First-principles data

formula	system	functional	remark	result
a free-standing (111) film of 6 cation layers cut from monoclinic (P21/c) HfO2	bare, doped with 1 Al for Hf and 1 interstitial H per 49 Å² cell, dopants in the second cation layer	r2SCAN on r2SCAN+rVV10 geometries	not checked against measurements	dissolution energy of aluminium from α-alumina and H2O, with monoclinic HfO2 as by-product 0.839 eV per Al; vacuum-level offset of the doped film minus that of the undoped film (dopant-side face relative to the opposite face) -0.01 eV
a free-standing (0001) film of 6 cation layers cut from hexagonal (P-3m1) La2O3	indexed on a 3.9 × 3.9 × 6.1 Å cell, 2×2 cell, bare, doped with 1 Al for La per 53 Å² cell, dopants in the second cation layer	LDA on r2SCAN+rVV10 geometries	not checked against measurements	solution energy (taking up corundum and giving off hexagonal La2O3) 1.399 eV per Al; vacuum-level offset of the doped film minus that of the undoped film (dopant-side face relative to the opposite face) 0.56 eV
a free-standing (001) film of 6 cation layers cut from polar orthorhombic (Pca21) ZrO2	polar axis c, 1×2 cell, with 2 × (OH⁻ added on the positive face and H⁺ added on the negative face), doped with 1 Al for Zr and 1 F for O per 53 Å² cell, dopants in the middle layers	LDA on r2SCAN+rVV10 geometries	not checked against measurements; includes a rearrangement of a face	dopant solution energy per Al atom, referenced to α-Al2O3 and HF consumed and monoclinic ZrO2 and H2O released -0.232 eV per Al